First-principles data

formula	space group	system	method	remark	result
Ca$_{2}$PbCl$_{6}$	P$\bar{3}$1m, No. 162	(0001)-plane biaxial strain: +0.75%	vdW-DF-cx	-	energy relative to the unstrained structure 0.456 meV atom⁻¹; avg. in-plane stress (+ = tension) 0.335 GPa
BaCu$_{3}$InS$_{4}$	Ama2, No. 40	-	GGA-PBEsol	-	cell volume per atom 20 Å^3/atom
BiSbSeTe$_{2}$	C2, No. 5	-	r²SCAN	doubtful: it includes the strain energy of another functional's geometry	ΔH$_{f}$ -0.1 eV per atom
Ni$_{2}$BiSbAs$_{2}$	P2$_{1}$, No. 4	lattice fixed to that of Pt$_{2}$BiSbAs$_{2}$	optPBE-vdW	-	DOS near E$_{F}$ (about ±0.4 eV) 0.587 states/eV per atom